DFT results

With PBEsol ΔSCF on r2SCAN+rVV10 geometries, we obtain for a surface O atom (bonded to 2 Al, and to Zr of the adsorbate; 0.2 Å above the adsorbate-free surface's top heavy atom; one of 2 alike) beside reacted ZrCl4 (split into Cl3Zr (on Al and O) and Cl (on Al)) on bare, unpassivated amorphous Al2O3 (adsorption density 0.90 nm⁻²) (remark: its lab check passed, but had no case like this; one small patch, and a learned potential made the glass; other products may be lower) an O 1s BE (vs. E_vac of the adsorbate-free surface, one-point calibration to experiment) of 537.26 eV and an O 1s BE shift from the substrate signal of 0.37 eV.
With r2SCAN+rVV10, we obtain for a C atom (in C5H3F6O2; bonded to H and 2 C) of reacted hexafluoroacetylacetone (enol) (turned into C5H3F6O2 (with H from the slab, on Si)) on H-capped Si(110) with H bonded 1:1 to the top-layer Si atoms (adsorption density 0.80 nm⁻²) (remark: other products may be lower) a C-H bond distance of 1.08 angstrom, a shortest C–C bond of 1.34 angstrom, a largest bond length d(C–C) of 1.50 angstrom and a perpendicular height above the outermost heavy atom of the adsorbate-free substrate of 3.4 angstrom.
With r2SCAN+rVV10, we obtain for Br/Rh(111) with 1.3 Br atoms nm⁻² adsorbed on the originally clean surface (0.75 nm² supercell) (remark: from a provisional projection; its electronic state is in doubt; r2SCAN+rVV10's magnetism here may be an artefact) a mean ICOHP in the starting surface of the rhodium–rhodium back bonds that remain intact, surface Rh subsequently bonded to 1 added Br of -1.27 eV and a mean ICOHP per intact Rh–Rh back bond in the modified surface, surface Rh carrying 1 added Br of -1.18 eV.
With r2SCAN, we obtain for an O atom (bonded to 3 In; to 4 In without the defect; 3.38 Å from the defect) at an O vacancy (charge +2; the missing O was bonded to 2 In and 1 Zn; nearest metals Zn at 1.7 Å, In at 2.5 Å, In at 2.6 Å, In at 3.4 Å and In at 3.5 Å) in amorphous In-Ga-Zn oxide (In:Ga:Zn = 10:1:1) (remark: such values missed their lab check; a learned potential made the glass) a C_Q (e²qQ/h) of ¹⁷O of 5.26 MHz and a quadrupole asymmetry parameter η of 0.34.
With LAK on r2SCAN geometries, we obtain for an O atom (bonded to 1 In, 1 Ga and 1 Zn; 2.54 Å from the defect) at interstitial H (charge -1; as H on metal; nearest metals Zn at 1.8 Å, In at 1.8 Å, In at 2.7 Å, Zn at 3.3 Å and Zn at 3.3 Å) in amorphous indium gallium zinc oxide with an atomic ratio of In:Ga:Zn = 3:2:1 (remark: such values missed their lab check; a learned potential made the glass; usually not the lowest form at this charge) a C_Q (e²qQ/h) of ¹⁷O of 4.96 MHz.
Calculations on gaseous CrO(OH)Cl2I with PBE0-D3(BJ)//ωB97X-D3(BJ) (remark: the singlet is spin-contaminated, so the true gap may be twice this; hybrids probably favor this open-shell state too much) yield a relative energy of the singlet (triplet taken as zero) of 1.3 kJ/mol.
With r2SCAN ΔSCF on r2SCAN+rVV10 geometries, we obtain for a Hf atom (in C4H13HfN2O; bonded to 2 N and O, and to 3 O of the surface) of the adsorbed product of the step O-Hf(NMe2)3* + H2O → O-Hf(NMe2)2(OH)* + HNMe2 (earlier: Hf(NMe2)4 binds at O-H and loses NMe2 as HNMe2) on hydroxylated monoclinic ZrO2(001) surface (7.5 bridging OH/nm²) (adsorption density 0.93 nm⁻²) (remark: not checked against measurements; the product may have lower forms; less sure for a transition metal in a compound) a Hf 4f7/2 binding energy shift relative to Hf bonded to 4 N in gas-phase Hf(NMe2)4 of 0.47 eV, an initial-state component of the Hf 4f7/2 CLS relative to Hf bonded to 4 N in gaseous TDMAH of 1.29 eV and a final-state (screening) contribution to the Hf 4f7/2 core-level shift relative to Hf bonded to 4 N in gaseous Hf(NMe2)4 of -0.82 eV.
Calculations on the gas-phase dissociative ionization e⁻ + Pt(MeCp)Me2(NH2) → Pt(MeCp)Me(NH2)⁺ + CH3 + 2 e⁻ with PBE0-D3(BJ)//ωB97X-D3(BJ) (remark: not checked against measurements) yield a thermochemical threshold at 0 K of 7.99 eV.